First-principles data

| Formula | Symmetry | System | Functional | Result |
|---|---|---|---|---|
| Ag4HgGe2S7 | Cc | Hg 4f7/2 core level | HSE06 hybrid DFT | binding energy relative to the valence band maximum 98.31 eV |
| alpha-quartz SiO2 | P3221 | O 1s core level, reference: IrO2, in space group 136 | r2SCAN meta-GGA | binding energy relative to the valence band maximum 529.48 eV; core-electron binding energy shift (ΔCEBE) -0.52 eV; initial-state contribution to the binding energy shift -3.94 eV; BE shift due to core-hole screening 3.41 eV |
| Sr2Ta2O7 | Cmcm | Sr 3d core level, reference: strontium, in space group 225 | r2SCAN meta-GGA | binding energy relative to the valence band maximum 131.28 eV; core-electron binding energy shift (ΔCEBE) -2.92 eV; initial-state contribution to the binding energy shift -4.69 eV; BE shift due to core-hole screening 1.77 eV |
| hexagonal GST-147 | P-3m1, no. 164 | Te 3d photoelectron line, reference: NiTe2, in space group 164 | r2SCAN meta-GGA | binding energy relative to the valence band maximum 572.61 eV; core-electron binding energy shift (ΔCEBE) -0.01 eV; initial-state contribution to the binding energy shift -0.27 eV; BE shift due to core-hole screening 0.26 eV |